Calculated properties

PW6B95-D3(BJ)//ωB97X-D3(BJ) predicts that the reactant complex of the gas-phase reaction MoCl5 + Si(OH)(CH3)(OSiH3)2 → Mo(OSi(CH3)(OSiH3)2)Cl4 + HCl (doublet; second reactant: a molecular model of a silanol beside a methyl; surface modeled: a low-k organosilicate) (remark: not checked against measurements) has an enthalpy change from the free reactants at 298 K of -75.5 kJ mol⁻¹. r2SCAN-D4//ωB97X-D3(BJ) gives the prereaction complex for gas-phase formation of Zn(NH$_{2}$NH)(C$_{2}$H$_{5}$) and C$_{2}$H$_{6}$ from Zn(C$_{2}$H$_{5}$)$_{2}$ and N$_{2}$H$_{4}$ by protonolysis (S = 0) (remark: not checked against measurements) an enthalpy change from the free reactants at 298 K of -44.5 kJ mol⁻¹.